WC gives CdIn$_2$SiO$_6$ (#146) a volume of 11.6 Å³ per atom. r2SCAN meta-GGA predicts that Ba$_2$SrLa$_3$Ca$_6$ (#107) (-1.5% equibiaxial strain in (110)) has a volume of 45.4 Å³ per atom. DFT (PBEsol) gives HfRhPt (#194) a volume of 16.0 Å³ per atom. DFT-LDA gives Zn2Ge2P2SbAs (P1) (+0.8% biaxial strain in the (001) plane) a volume of 22.1 Å³ per atom. BEEF-vdW gives Na2HgBr3Cl (Amm2) a volume of 30.2 Å³ per atom. PET-MAD-S 1.6 (machine-learned potential) gives In4NAs2Sb (I-4) a volume of 25.9 Å³ per atom. rVV10 gives HfOHI (#166) a volume of 16.2 Å³ per atom. r2SCAN+D3(BJ) predicts that Ca$_2$Pd$_2$Zn (#12) has a volume of 20.7 Å³ per atom. DFT (PBEsol) predicts that InGaTe (P3m1) (-1% uniaxial strain along [0001]) has a volume of 26.3 Å³ per atom. PET-OMAD-S (machine-learned potential) predicts that Be$_2$CdZn$_2$S$_5$ (#160) (under 16 GPa pressure) has a volume of 15.5 Å³ per atom. PET-OMat-S (machine-learned potential) gives GeSn$_{10}$C (#156) a volume of 32.2 Å³ per atom. r2SCAN meta-GGA gives Nb$_5$V$_3$Au$_4$ (#1) a volume of 16.7 Å³ per atom.